Relaxed structures from a DFT study of CH2CH2OH adsorbed on Ru(0001) precovered with 1.3 cod per nm²

They can include metastable forms and reference structures, such as a clean host or a free molecule. Learned potentials proposed many of the starting structures, and made any amorphous part.

A slab (C18H29ORu100), relaxed in rev-vdW-DF2 with the first 50 atoms held:
148
Lattice="13.5531 0 0 -6.7765 11.7373 0 0 0 25" pbc="T T F"
Ru 0 1.565 6
Ru 2.711 1.565 6
Ru 5.421 1.565 6
Ru 8.132 1.565 6
Ru 10.842 1.565 6
Ru -1.355 3.912 6
Ru 1.355 3.912 6
Ru 4.066 3.912 6
Ru 6.777 3.912 6
Ru 9.487 3.912 6
Ru -2.711 6.26 6
Ru 0 6.26 6
Ru 2.711 6.26 6
Ru 5.421 6.26 6
Ru 8.132 6.26 6
Ru -4.066 8.607 6
Ru -1.355 8.607 6
Ru 1.355 8.607 6
Ru 4.066 8.607 6
Ru 6.776 8.607 6
Ru -5.421 10.955 6
Ru -2.711 10.955 6
Ru 0 10.955 6
Ru 2.711 10.955 6
Ru 5.421 10.955 6
Ru 1.355 0.782 8.138
Ru 4.066 0.782 8.138
Ru 6.777 0.782 8.138
Ru 9.487 0.782 8.138
Ru 12.198 0.782 8.138
Ru 0 3.13 8.138
Ru 2.711 3.13 8.138
Ru 5.421 3.13 8.138
Ru 8.132 3.13 8.138
Ru 10.843 3.13 8.138
Ru -1.355 5.477 8.138
Ru 1.355 5.477 8.138
Ru 4.066 5.477 8.138
Ru 6.777 5.477 8.138
Ru 9.487 5.477 8.138
Ru -2.711 7.825 8.138
Ru 0 7.825 8.138
Ru 2.711 7.825 8.138
Ru 5.421 7.825 8.138
Ru 8.132 7.825 8.138
Ru -4.066 10.172 8.138
Ru -1.355 10.172 8.138
Ru 1.355 10.172 8.138
Ru 4.066 10.172 8.138
Ru 6.777 10.172 8.138
Ru 0.019 1.548 10.26
Ru 2.695 1.556 10.259
Ru 5.435 1.568 10.256
Ru 8.133 1.559 10.286
Ru 10.843 1.565 10.277
Ru -1.354 3.919 10.272
Ru 1.369 3.902 10.268
Ru 4.063 3.906 10.266
Ru 6.782 3.923 10.28
Ru 9.49 3.934 10.269
Ru -2.726 6.253 10.283
Ru -0.004 6.262 10.27
Ru 2.714 6.258 10.268
Ru 5.425 6.261 10.267
Ru 8.149 6.254 10.262
Ru -4.064 8.595 10.281
Ru -1.348 8.612 10.268
Ru 1.354 8.607 10.269
Ru 4.057 8.603 10.264
Ru 6.77 8.613 10.262
Ru 2.703 10.948 10.265
Ru -5.408 10.98 10.268
Ru -2.713 10.951 10.267
Ru -0.003 10.954 10.263
Ru 5.433 10.958 10.275
Ru 9.506 0.742 12.344
Ru 12.197 0.748 12.34
Ru 6.741 0.802 12.317
Ru 5.43 3.141 12.319
Ru 2.736 3.191 12.325
Ru 10.865 3.157 12.335
Ru -1.275 5.47 12.328
Ru 1.355 5.487 12.322
Ru 4.08 5.464 12.333
Ru 6.712 5.469 12.325
Ru 0.009 7.814 12.326
Ru 2.721 7.79 12.323
Ru 5.394 7.842 12.325
Ru 4.087 10.141 12.304
Ru 6.738 10.11 12.316
Ru -1.342 10.153 12.313
Ru 4.11 0.788 12.356
Ru 0.055 3.151 12.351
Ru 8.082 3.152 12.373
Ru -2.677 7.83 12.372
Ru 8.095 7.823 12.353
Ru -4.055 10.168 12.353
Ru 1.355 10.157 12.391
Ru 1.357 0.764 12.826
Ru 9.501 5.477 12.828
H 4.145 0.578 14.195
H 12.154 0.996 14.184
H -0.222 2.964 14.219
H 8.366 3.019 14.231
H 10.66 2.975 14.174
H 8.266 7.982 14.188
H -3.825 10.38 14.246
C -0.25 0.81 14.334
C 2.991 0.789 14.321
C 10.259 4.069 14.331
C 8.668 6.883 14.327
H -2.992 7.921 14.26
C 0.481 2.061 14.393
C 8.811 4.08 14.395
C -3.437 6.866 14.421
C -4.529 11.283 14.414
O 9.33 0.628 14.61
H 8.39 0.918 14.637
C 1.499 10.123 14.553
H 3.462 2.775 14.919
H 6.712 6.309 14.932
H 1.684 9.08 14.865
H 3.591 10.616 14.868
H -1.355 4.664 14.971
H 0.514 10.409 14.963
H 6.068 10.577 14.978
C 2.585 10.993 15.133
C 2.865 1.932 15.316
C 7.741 6.209 15.325
C -2.388 4.733 15.357
C 6.654 11.433 15.36
C 1.421 2.4 15.547
C 8.053 4.723 15.552
C -2.716 6.212 15.596
C -5.451 10.982 15.593
H 1.418 3.491 15.693
H 7.108 4.178 15.7
H -1.781 6.761 15.787
H -5.439 9.898 15.792
H 2.526 11.084 16.236
H 12.954 0.002 16.313
H 3.342 1.644 16.274
H 11.146 4.162 16.308
H 7.758 6.764 16.285
H 1.009 1.957 16.471
H 8.646 4.584 16.474
H -3.343 6.334 16.497
H -5.031 11.466 16.492

A slab (C18H29ORu100), relaxed in rev-vdW-DF2 with the first 50 atoms held:
148
Lattice="13.5531 0 0 -6.7765 11.7373 0 0 0 25" pbc="T T F"
Ru 0 1.565 6
Ru 2.711 1.565 6
Ru 5.421 1.565 6
Ru 8.132 1.565 6
Ru 10.842 1.565 6
Ru -1.355 3.912 6
Ru 1.355 3.912 6
Ru 4.066 3.912 6
Ru 6.777 3.912 6
Ru 9.487 3.912 6
Ru -2.711 6.26 6
Ru 0 6.26 6
Ru 2.711 6.26 6
Ru 5.421 6.26 6
Ru 8.132 6.26 6
Ru -4.066 8.607 6
Ru -1.355 8.607 6
Ru 1.355 8.607 6
Ru 4.066 8.607 6
Ru 6.776 8.607 6
Ru -5.421 10.955 6
Ru -2.711 10.955 6
Ru 0 10.955 6
Ru 2.711 10.955 6
Ru 5.421 10.955 6
Ru 1.355 0.782 8.138
Ru 4.066 0.782 8.138
Ru 6.777 0.782 8.138
Ru 9.487 0.782 8.138
Ru 12.198 0.782 8.138
Ru 0 3.13 8.138
Ru 2.711 3.13 8.138
Ru 5.421 3.13 8.138
Ru 8.132 3.13 8.138
Ru 10.843 3.13 8.138
Ru -1.355 5.477 8.138
Ru 1.355 5.477 8.138
Ru 4.066 5.477 8.138
Ru 6.777 5.477 8.138
Ru 9.487 5.477 8.138
Ru -2.711 7.825 8.138
Ru 0 7.825 8.138
Ru 2.711 7.825 8.138
Ru 5.421 7.825 8.138
Ru 8.132 7.825 8.138
Ru -4.066 10.172 8.138
Ru -1.355 10.172 8.138
Ru 1.355 10.172 8.138
Ru 4.066 10.172 8.138
Ru 6.777 10.172 8.138
Ru 1.365 3.915 10.244
Ru -0.005 1.576 10.283
Ru 2.709 1.555 10.264
Ru 5.427 1.572 10.273
Ru 8.155 1.558 10.267
Ru 10.817 1.56 10.27
Ru -1.34 3.922 10.279
Ru 4.06 3.925 10.257
Ru 6.759 3.923 10.252
Ru 9.491 3.915 10.271
Ru -2.716 6.257 10.278
Ru 0.009 6.258 10.287
Ru 2.709 6.251 10.278
Ru 5.414 6.26 10.289
Ru 8.139 6.26 10.267
Ru -4.072 8.611 10.282
Ru -1.354 8.618 10.268
Ru 1.351 8.622 10.272
Ru 4.074 8.609 10.264
Ru 6.779 8.608 10.276
Ru -5.427 10.964 10.27
Ru -2.705 10.956 10.276
Ru 0.007 10.972 10.262
Ru 2.714 10.981 10.264
Ru 5.415 10.965 10.27
Ru 1.321 0.777 12.318
Ru 4.104 0.801 12.319
Ru 6.703 0.779 12.323
Ru 12.266 0.784 12.325
Ru 0.019 3.135 12.349
Ru 2.732 3.098 12.327
Ru 5.411 3.121 12.307
Ru -1.391 5.483 12.316
Ru 6.83 5.472 12.316
Ru 9.487 5.499 12.332
Ru 0.018 7.829 12.305
Ru 2.693 7.828 12.306
Ru 5.462 7.838 12.339
Ru 8.114 7.804 12.331
Ru -4.095 10.209 12.342
Ru 6.781 10.178 12.32
Ru 10.87 3.141 12.37
Ru 8.103 3.151 12.353
Ru -2.686 7.824 12.369
Ru -1.392 10.144 12.388
Ru 1.322 10.197 12.359
Ru 4.117 10.192 12.354
Ru 1.343 5.5 12.473
Ru 4.104 5.513 12.482
Ru 9.491 0.792 12.828
H 2.79 2.688 14.217
H 8.292 3.301 14.193
H 10.562 3.254 14.247
H 3.924 10.028 14.181
H 1.6 10.073 14.222
C 8.687 2.198 14.325
C 1.276 4.331 14.327
H -2.302 8.053 14.291
H 2.635 8.126 14.267
C -1.891 9.135 14.258
C 3.499 11.119 14.325
C 10.137 2.185 14.403
H 0.351 3.68 14.363
C 4.188 6.562 14.399
H 5.102 7.213 14.439
C 2.05 11.134 14.392
C 4.508 5.173 14.6
C 0.952 5.71 14.609
O -4.124 10.13 14.601
H 5.589 4.995 14.71
H -0.128 5.874 14.739
H -4.622 9.281 14.65
H -0.91 8.996 14.755
C 2.439 3.542 14.902
H 6.74 1.632 14.958
C 3.012 7.322 14.98
H 5.44 11.671 14.985
C -2.802 9.94 15.172
C 7.773 1.528 15.338
H -2.404 10.955 15.318
C 11.181 0.045 15.352
C 3.707 4.201 15.453
C 1.757 6.627 15.515
C 8.084 0.041 15.561
C 10.879 1.536 15.568
H 11.826 2.074 15.727
H 2.017 2.907 15.71
H 4.383 3.36 15.689
H 0.363 11.234 15.725
H 1.08 7.446 15.817
H 3.414 7.964 15.793
H -2.939 9.462 16.161
H 7.809 2.084 16.297
H 4.355 11.229 16.312
H 3.48 4.676 16.425
H 10.279 1.684 16.484
H 2.003 6.095 16.452
H 1.911 11.639 16.475

A slab (C18H29ORu100), relaxed in rev-vdW-DF2 with the first 50 atoms held:
148
Lattice="13.5531 0 0 -6.7765 11.7373 0 0 0 25" pbc="T T F"
Ru 0 1.565 6
Ru 2.711 1.565 6
Ru 5.421 1.565 6
Ru 8.132 1.565 6
Ru 10.842 1.565 6
Ru -1.355 3.912 6
Ru 1.355 3.912 6
Ru 4.066 3.912 6
Ru 6.777 3.912 6
Ru 9.487 3.912 6
Ru -2.711 6.26 6
Ru 0 6.26 6
Ru 2.711 6.26 6
Ru 5.421 6.26 6
Ru 8.132 6.26 6
Ru -4.066 8.607 6
Ru -1.355 8.607 6
Ru 1.355 8.607 6
Ru 4.066 8.607 6
Ru 6.776 8.607 6
Ru -5.421 10.955 6
Ru -2.711 10.955 6
Ru 0 10.955 6
Ru 2.711 10.955 6
Ru 5.421 10.955 6
Ru 1.355 0.782 8.138
Ru 4.066 0.782 8.138
Ru 6.777 0.782 8.138
Ru 9.487 0.782 8.138
Ru 12.198 0.782 8.138
Ru 0 3.13 8.138
Ru 2.711 3.13 8.138
Ru 5.421 3.13 8.138
Ru 8.132 3.13 8.138
Ru 10.843 3.13 8.138
Ru -1.355 5.477 8.138
Ru 1.355 5.477 8.138
Ru 4.066 5.477 8.138
Ru 6.777 5.477 8.138
Ru 9.487 5.477 8.138
Ru -2.711 7.825 8.138
Ru 0 7.825 8.138
Ru 2.711 7.825 8.138
Ru 5.421 7.825 8.138
Ru 8.132 7.825 8.138
Ru -4.066 10.172 8.138
Ru -1.355 10.172 8.138
Ru 1.355 10.172 8.138
Ru 4.066 10.172 8.138
Ru 6.777 10.172 8.138
Ru 2.694 1.543 10.271
Ru 0.019 1.558 10.263
Ru 5.428 1.564 10.272
Ru 8.138 1.555 10.28
Ru 10.843 1.551 10.282
Ru -1.361 3.911 10.267
Ru 1.356 3.905 10.261
Ru 4.069 3.904 10.267
Ru 6.783 3.909 10.271
Ru 9.493 3.935 10.277
Ru -2.723 6.245 10.273
Ru 8.146 6.248 10.267
Ru 0.013 6.266 10.255
Ru 2.716 6.255 10.265
Ru 5.415 6.26 10.253
Ru -4.063 8.582 10.271
Ru -1.356 8.604 10.266
Ru 1.366 8.603 10.28
Ru 4.062 8.6 10.261
Ru 6.784 8.606 10.274
Ru -5.416 10.979 10.257
Ru -2.706 10.958 10.266
Ru -0.006 10.957 10.27
Ru 2.707 10.956 10.267
Ru 5.44 10.96 10.289
Ru 6.778 0.805 12.333
Ru 9.495 0.773 12.333
Ru 5.421 3.12 12.324
Ru 8.101 3.064 12.331
Ru 0.048 3.156 12.34
Ru 2.742 3.188 12.321
Ru 4.075 5.444 12.319
Ru 1.362 5.476 12.306
Ru -0.012 7.829 12.312
Ru -2.683 7.879 12.321
Ru 5.417 7.852 12.313
Ru -1.35 10.144 12.311
Ru 6.745 10.116 12.321
Ru -4.043 10.151 12.344
Ru 4.101 10.168 12.312
Ru 12.186 0.738 12.375
Ru 4.097 0.796 12.373
Ru 10.794 3.107 12.354
Ru 6.75 5.436 12.361
Ru -1.314 5.483 12.352
Ru 2.714 7.819 12.383
Ru 8.146 7.815 12.365
Ru 1.351 10.172 12.355
Ru 1.365 0.776 12.829
Ru 9.497 5.458 12.828
H 4.034 0.477 14.249
H 12.238 1.091 14.246
H -0.183 3.094 14.174
H 11.021 3.313 14.244
H -1.313 5.265 14.207
H 6.683 5.704 14.187
H 7.874 7.64 14.218
H -3.853 10.238 14.196
C 0.549 2.185 14.323
C -2.459 5.467 14.34
C 7.842 5.492 14.321
C -4.602 11.132 14.334
C 2.897 0.651 14.405
C -0.176 0.933 14.406
C 10.341 4.228 14.422
C 8.589 6.732 14.389
C 2.611 7.928 14.541
O 1.435 10.045 14.581
H 3.518 9.874 14.832
H 1.503 10.995 14.817
H 1.738 7.356 14.903
H 3.518 7.412 14.901
H -1.999 7.453 14.944
H 7.358 3.529 14.973
H 2.01 3.588 14.963
H 7.453 9.755 14.955
C 2.594 9.321 15.11
C 1.583 2.641 15.34
C 7.959 4.377 15.347
C -2.59 6.606 15.337
C -5.647 10.685 15.345
C 2.717 1.63 15.561
C 9.403 3.912 15.583
C -4.04 7.057 15.562
C -6.761 11.713 15.579
H 3.662 2.176 15.708
H 9.406 2.822 15.748
H -4.054 8.144 15.738
H 5.845 11.182 15.762
H 2.489 9.335 16.213
H 1.083 2.887 16.299
H 7.488 4.696 16.299
H -2.117 6.319 16.298
H -5.155 10.417 16.302
H 0.221 0.574 16.485
H 2.545 1.046 16.483
H 9.818 4.37 16.498
H 9.094 6.592 16.471

A slab (C18H29ORu100), relaxed in rev-vdW-DF2 with the first 50 atoms held:
148
Lattice="13.5531 0 0 -6.7765 11.7373 0 0 0 25" pbc="T T F"
Ru 0 1.565 6
Ru 2.711 1.565 6
Ru 5.421 1.565 6
Ru 8.132 1.565 6
Ru 10.842 1.565 6
Ru -1.355 3.912 6
Ru 1.355 3.912 6
Ru 4.066 3.912 6
Ru 6.777 3.912 6
Ru 9.487 3.912 6
Ru -2.711 6.26 6
Ru 0 6.26 6
Ru 2.711 6.26 6
Ru 5.421 6.26 6
Ru 8.132 6.26 6
Ru -4.066 8.607 6
Ru -1.355 8.607 6
Ru 1.355 8.607 6
Ru 4.066 8.607 6
Ru 6.776 8.607 6
Ru -5.421 10.955 6
Ru -2.711 10.955 6
Ru 0 10.955 6
Ru 2.711 10.955 6
Ru 5.421 10.955 6
Ru 1.355 0.782 8.138
Ru 4.066 0.782 8.138
Ru 6.777 0.782 8.138
Ru 9.487 0.782 8.138
Ru 12.198 0.782 8.138
Ru 0 3.13 8.138
Ru 2.711 3.13 8.138
Ru 5.421 3.13 8.138
Ru 8.132 3.13 8.138
Ru 10.843 3.13 8.138
Ru -1.355 5.477 8.138
Ru 1.355 5.477 8.138
Ru 4.066 5.477 8.138
Ru 6.777 5.477 8.138
Ru 9.487 5.477 8.138
Ru -2.711 7.825 8.138
Ru 0 7.825 8.138
Ru 2.711 7.825 8.138
Ru 5.421 7.825 8.138
Ru 8.132 7.825 8.138
Ru -4.066 10.172 8.138
Ru -1.355 10.172 8.138
Ru 1.355 10.172 8.138
Ru 4.066 10.172 8.138
Ru 6.777 10.172 8.138
Ru 1.364 3.915 10.243
Ru 6.762 3.925 10.248
Ru -0.004 1.572 10.27
Ru 2.699 1.556 10.269
Ru 5.43 1.577 10.269
Ru 8.157 1.562 10.255
Ru 10.821 1.557 10.283
Ru -1.34 3.916 10.284
Ru 4.063 3.925 10.255
Ru 9.495 3.91 10.266
Ru -2.707 6.258 10.275
Ru 0.014 6.258 10.288
Ru 2.705 6.255 10.278
Ru 5.416 6.261 10.29
Ru 8.138 6.261 10.269
Ru -4.064 8.605 10.274
Ru -1.352 8.606 10.267
Ru 1.353 8.614 10.279
Ru 4.069 8.608 10.262
Ru 6.778 8.607 10.285
Ru -5.418 10.964 10.278
Ru -2.703 10.951 10.261
Ru 0.008 10.965 10.278
Ru 2.714 10.98 10.264
Ru 5.42 10.973 10.277
Ru 4.137 0.811 12.295
Ru 6.725 0.784 12.32
Ru 12.264 0.799 12.325
Ru 0.026 3.12 12.346
Ru 2.741 3.118 12.321
Ru 5.416 3.128 12.302
Ru 8.108 3.16 12.348
Ru -1.39 5.497 12.322
Ru 6.83 5.476 12.316
Ru 9.499 5.508 12.329
Ru -2.7 7.814 12.334
Ru 2.69 7.826 12.312
Ru 5.446 7.822 12.334
Ru 8.145 7.784 12.329
Ru -0.034 7.853 12.329
Ru -1.348 10.167 12.321
Ru 4.101 10.195 12.342
Ru 6.768 10.173 12.349
Ru 1.388 0.709 12.4
Ru 10.875 3.141 12.377
Ru -4.044 10.181 12.358
Ru 1.306 10.199 12.369
Ru 1.345 5.498 12.466
Ru 4.104 5.509 12.48
Ru 9.5 0.792 12.819
H 2.857 2.715 14.201
H 8.246 3.317 14.181
H 1.595 10.068 14.237
H 3.923 10.055 14.181
H -3.845 10.602 14.199
C -4.617 11.484 14.227
C 8.649 2.211 14.307
H 10.523 3.27 14.254
C 1.286 4.306 14.315
H 2.57 8.135 14.252
C 3.481 11.137 14.327
C 10.095 2.205 14.411
H 0.372 3.638 14.354
C 4.154 6.592 14.384
H 5.058 7.26 14.426
C 2.034 11.131 14.395
C 4.5 5.211 14.602
C 0.937 5.679 14.594
H 7.426 9.186 14.561
O 6.959 10.054 14.641
H 2.799 0.503 14.725
H 5.583 5.056 14.72
H -0.147 5.827 14.715
H 12.175 0.076 14.856
H 6.698 1.625 14.915
C 2.465 3.542 14.894
C 2.963 7.333 14.961
C -5.672 11.021 15.215
C 11.175 0.095 15.319
C 7.727 1.532 15.308
C 8.043 0.046 15.542
H 0.488 0.132 15.542
C 3.71 4.234 15.459
C 1.718 6.62 15.496
C 10.8 1.551 15.593
H 2.054 2.891 15.695
H 4.402 3.411 15.713
H 0.321 11.236 15.682
H 11.715 2.12 15.826
H 1.021 7.43 15.777
H 3.353 7.983 15.774
H -5.227 10.549 16.112
H 7.744 2.091 16.266
H 4.48 11.247 16.257
H 3.458 4.713 16.422
H 1.965 6.106 16.442
H 10.148 1.634 16.48
H 1.85 11.649 16.471
